| formula | symmetry | method | remark | result |
|---|---|---|---|---|
| BeAg2SiTe4 | I-42m | r²SCAN | - | electron band mass 0.28 m₀ |
| Mg4LaGe3 | P4/mmm, #123 | HSE | doubtful | C33 104.9 GPa |